Within HSE06, interstitial Zn in zinc-blende AlAs (F-43m) is found to have a nearest-neighbour Zn–As distance, charge state +2 of 2.49 Å and a nearest-neighbour Zn–Al distance, charge state 0 of 2.55 Å.

Zn_Al in In3AlAs4 (P-43m, no. 215) (an ordered alloy) was studied in DD-RSH-CAM, where its nearest-neighbour Zn–As distance, charge state -1 equals 2.48 Å and its Zn off-site displacement, q = -1 equals 0.01 Å.

Zn_i in monoclinic arsenic tritelluride was studied in HSE06, where its nearest-neighbour Zn–As distance, charge state +2 equals 2.46 Å and its nearest-neighbour Zn–As distance, charge state 0 equals 2.45 Å.